{"compound": "amorphous Si3N4 surface with 4.3 NH2 nm⁻² and 4.3 NH nm⁻²", "system": "HfCl4 adsorbed on a full inhibitor layer of dichlorodimethylsilane (bound by SiMe2Cl2 + H* → SiC2H6Cl* + HCl; 2.6 per nm²), supercell area of 1.16 nm²", "method": "ωB97M-V//r2SCAN+rVV10", "remark": "not checked against measurements; one patch of a glass that a learned potential made; the slab has a lower form", "molecular adsorption energy (negative if bound) [eV]": -0.79}
{"compound": "clean Rh(111) surface", "system": "Si atom (bonded to 4 O) of intact adsorbed Si(OEt)4, surface coverage 1.01 nm⁻²", "method": "RPBE ΔSCF on r2SCAN+rVV10 geometries", "remark": "not checked against measurements; the hole is probably overscreened in this small cell", "core-level Si 2p3/2 binding-energy shift (relative to Si bonded to 4 O in gaseous Si(OEt)4, after adding the adsorbate-free surface's work function) [eV]": 0.72}
{"compound": "supported Ru_6 cluster on bare α-MoO3(010)", "system": "most favorable adsorption geometry found, cluster unreacted with the surface", "method": "PBEsol", "remark": "the same calculation in r2SCAN+rVV10 missed its lab check", "−E_form per atom of the adsorbed cluster, relative to isolated adatoms (positive = stable) [eV]": 0.89, "energy per atom relative to the bulk metal [eV]": 2.10, "E_b/n relative to isolated gas-phase atoms (positive = bound) [eV]": 5.66, "fragmentation energy into adsorbed clusters of 4 and 2 atoms [eV]": 0.07, "fragmentation energy into adsorbed clusters of 3 and 3 atoms [eV]": 0.49}
{"compound": "gas-phase dissociation TeH(NHMe)⁺ → TeH⁺ + NHMe", "method": "ωB97M-V//ωB97X-D3(BJ)", "remark": "not checked against measurements", "dissociation energy D_0 [eV]": 3.11}
{"compound": "Zn-Hf co-doped wurtzite GaN with 16.7% Zn and 16.7% Hf on the cation sites", "system": "(0001) film, biaxial strain ε = -2%, one quasi-random cation arrangement in a Ga32Zn8Hf8N48 cell", "method": "HSE06 on r2SCAN+rVV10 geometries", "remark": "this method missed its lab check", "calculated bandgap energy (counting any defect levels) [eV]": 2.5}
{"compound": "dissociation of cyclo[CH(O)CHCH2CH2CHCH]* into chd* and O* on the Ir(211) surface", "system": "chd: 1,3-cyclohexadiene", "method": "r2SCAN+rVV10//rev-vdW-DF2", "remark": "not checked against measurements", "ΔE_rxn (species adsorbed separately) [eV]": -1.64}
{"compound": "amorphous In-Ga-Zn oxide (In:Ga:Zn = 4:1:1)", "system": "O atom (bonded to 3 In and 1 Zn; 3.09 Å from the defect) at interstitial H (charge -1; as H on metal; nearest metals Zn at 1.6 Å, In at 1.8 Å, In at 3.0 Å, Ga at 3.2 Å and In at 3.2 Å)", "method": "HSE06 on r2SCAN geometries", "remark": "such values missed their lab check; a learned potential made the glass; usually not the lowest form at this charge", "C_Q (e²qQ/h) of ¹⁷O [MHz]": 4.58}
{"compound": "organosilicate glass (SiCOH) with CH3/Si = 2/3 (Si27C18O45H54 model)", "system": "one CO molecule", "method": "transition-state theory on r2SCAN on r2SCAN+rVV10 geometries", "remark": "not checked against measurements; the glass is a bond-switching model; uncertain by an order of magnitude or more; a real film may be far more permeable; in some cells a lower path may be missing, or the top is approximate, as no saddle converged, or one of the path's saddles is unconfirmed, so the barrier may be too low", "median log10 gas permeability over 5 cells (mol·m⁻¹·s⁻¹·Pa⁻¹, dilute limit, 25 °C)": -21.2, "median log10 gas permeability over 5 cells (mol·m⁻¹·s⁻¹·Pa⁻¹, dilute limit, 200 °C)": -18.8, "median log10 gas permeability over 5 cells (mol·m⁻¹·s⁻¹·Pa⁻¹, dilute limit, 400 °C)": -17.5}
{"compound": "Si0.5Ge0.5(100), with OH on each dimer's Si and H on its Ge, on alternate sides of the row, after replacing 0.8 OH per nm² by F", "system": "reaction OH(surface) + 1/2 F2(g) → F(surface) + 1/2 O2(g) + 1/2 H2(g), cell area 1.23 nm²", "method": "rev-vdW-DF2//r2SCAN+rVV10", "remark": "r2SCAN+rVV10 missed its lab check on metals; one random arrangement of the alloy", "mean ΔE_rxn from zero up to this coverage [eV]": -0.66}
{"compound": "gaseous LaCl3(NCMe)", "system": "name: (acetonitrile)trichlorolanthanum", "method": "ωB97M-V without VV10//ωB97X-D3(BJ)", "permanent dipole moment [D]": 10.45}
{"compound": "isolated neutral Se–Ba diatomic system", "system": "lowest state identified, spin-unrestricted SCF", "method": "scalar-relativistic Hartree-Fock", "remark": "unlike r2SCAN's", "net number of unpaired spins at a separation of 0.5 Å": 6, "net number of unpaired spins at a separation of 1.6 Å": 2}
{"compound": "amorphous In-Ga oxide (In:Ga = 1:1)", "system": "O atom (bonded to 1 In and 2 Ga at 1.82 to 2.19 Å), defect-free, quenched sample 1", "method": "r2SCAN with semicore states", "remark": "such values missed their lab check; a learned potential made the glass", "C_Q (e²qQ/h) of ¹⁷O [MHz]": 6.80}
{"compound": "post-reaction complex of the ligand exchange TaF5 + AlCl3 → TaClF4 + AlCl2F in the gas phase", "system": "2S+1 = 1", "method": "PW6B95-D3(BJ)//ωB97X-D3(BJ)", "remark": "not checked against measurements", "enthalpy relative to the separated reactants at 298 K [kJ mol⁻¹]": -143.5}
{"compound": "gaseous SnMeBr3", "system": "name: tribromo(methyl)tin", "method": "B2GP-PLYP-D3(BJ)//ωB97X-D3(BJ)", "remark": "not checked against measurements", "ionisation energy (vertical) [eV]": 10.40, "IP_ad [eV]": 9.80, "vertical EA [eV]": 0.67, "adiabatic electron affinity (EA_a) [eV]": 1.94, "vertical detachment energy (VDE) of the anion [eV]": 3.05}
{"compound": "gas-phase reaction Al(C2H5)2F → AlH(C2H5)F + C2H4", "method": "rev-vdW-DF2//PBE0-D3(BJ)", "remark": "the same calculation in ωB97M-V missed its lab check", "heat of reaction, ΔH, at 298 K [kJ mol⁻¹]": 115.4}
{"compound": "first intermediate species in the mechanism by which HF2⁻ splits the Si–O linkage of Si(OH)F2–OSiH3 (a molecular cluster model of SiO2) in water", "system": "6 further explicit waters, etchant at 1 mol/L, associative path; at this point: adduct", "method": "ωB97M-V/SMD//B3LYP-D4", "Wiberg bond index of the Si–O bond to the leaving group": 0.65, "partial charge on the central Si from IAO population analysis [e]": 1.99, "q_IAO(leaving O) [e]": -1.01}
{"compound": "isolated neutral S–Re diatomic system", "system": "lowest-energy state found, classical scattering from the repulsive branch, as a function of c.m. collision energy", "method": "scalar-relativistic r2SCAN", "remark": "not checked against measurements", "elastic momentum-transfer cross section Q_m at 100 eV [Å²]": 4.00, "elastic momentum-transfer cross section Q_m at 300 eV [Å²]": 2.52, "elastic momentum-transfer cross section Q_m at 1000 eV [Å²]": 1.34, "elastic momentum-transfer cross section Q_m at 3000 eV [Å²]": 0.690}
{"compound": "bond scission CH3OH(a) → CH2OH(a) + H(a) on Ru(0001) with an ethylbenzene adlayer of 1.3 molecules/nm²", "system": "1.59 nm² cell, PhEt: ethylbenzene", "method": "harmonic transition-state theory on rev-vdW-DF2", "remark": "this method missed its lab check on clean surfaces' barriers", "base-10 logarithm of the forward reaction rate constant in s⁻¹ at 200 °C": 5.6, "base-10 logarithm of the forward reaction rate constant in s⁻¹ at 300 °C": 6.7, "base-10 logarithm of the forward reaction rate constant in s⁻¹ at 400 °C": 7.5, "log10 of the backward rate constant in site⁻¹ s⁻¹ at 300 °C and unit coverages": 4.1}
{"compound": "clean TiN(100)", "system": "F atom (bonded to Ti of the surface; one of 2 alike) of reacted F2 (split into 2 × F (on Ti)), surface coverage 0.86 nm⁻²", "method": "PBEsol ΔSCF on r2SCAN+rVV10 geometries", "remark": "not checked against measurements; other products may be lower", "F 1s XPS BE shift (ref. F bonded to F in F2 gas, adsorbate-free surface WF added) [eV]": -10.10}
{"compound": "interstitial O near the interface of orthorhombic HfO2(100) on amorphous SiO2", "system": "6.2 Å into the amorphous SiO2 from interface 2, bonded to 2 Si at charge 0, bonded to 2 Si at charge -2", "method": "HISS", "remark": "one site in one model; its depth differs with its charge; the same calculation in HSE06 missed its lab check", "E_t − E_V (0/-2, o-HfO2) [eV]": 3.54}
{"compound": "Al", "space_group": "Fm-3m", "system": "P_Al defect", "method": "RPBE", "remark": "not checked against measurements", "formation energy above that of the most favorable P site [eV]": 0.00}
{"compound": "interstitial C at an asymmetric Σ33 GB in bcc Mo, 33.6° (-2 -13 5)/(-3 -3 2)", "system": "number 3 of 76 candidate sites, most stable first, ranked by a machine-learned force field, solute areal density 0.72 nm⁻²", "method": "r2SCAN + Landauer transport", "remark": "this method missed its lab check on pure metals' clean boundaries", "excess specific resistance relative to the clean boundary [fΩ m²]": 0.047, "area-specific resistance [fΩ m²]": 0.886, "mean electron reflection probability for incidence from the (-2 -13 5) grain [%]": 52.2, "mean electron reflection probability for incidence from the (-3 -3 2) grain [%]": 51.5, "G/A (Landauer) [×10¹⁵ S/m²]": 0.5851}
{"compound": "SiMe3(NEt2) adsorbed on bare Co(0001)", "system": "coverage 0.68 per nm², reacted: split into SiC6H16N (on Co) and CH3 (on Co), 1 Si-C bond opened", "method": "r2SCAN+rVV10", "remark": "this method missed its lab check; other products may be lower", "E_ads for reactive adsorption from the gas phase (negative if exothermic) [eV]": -1.63}
{"compound": "gas-phase reaction SiH3Me + H2O → SiH3(OH) + CH4", "method": "ωB97M(2)//PBE0-D3(BJ)", "remark": "not checked against measurements; the barrier from the reactants' complex may be much higher", "enthalpy of activation, ΔH‡, at T = 298 K for a single step, with separated reactants as the zero of enthalpy [kJ mol⁻¹]": 195.4}